| Formula | System | Method | Remark | Result |
|---|---|---|---|---|
| perovskite-type SrZrO3 with 1 Zr atom and 2 O atoms removed from a cell of 8 formula units | stress-free P1 cell, most stable ordering found, pseudocubic frame with a ≤ b ≤ c | DFT (PBEsol) | not checked against measurements; the perovskite cell is partly reconstructed; an anion lies between two sites, so this means little; includes local shifts around the defects | average a-axis polar displacement of zirconium atoms 0.050 Å; mean Zr polar displacement along the b axis 0.310 Å; average Zr polar off-centering along c 0.079 Å; ionic polarization calculated from formal charges 52.9 μC/cm2 |
| perovskite SrZrO3:Ga,F (1 Ga_Zr + 1 F_O per 8 f.u.) | stress-free P1 cell, most stable ordering found, pseudocubic frame with a ≤ b ≤ c | DFT (LDA) | not checked against measurements; includes local shifts around the defects | average a-axis polar displacement of zirconium atoms 0.001 Å; mean Zr polar displacement along the b axis 0.007 Å; average Zr polar off-centering along c 0.023 Å |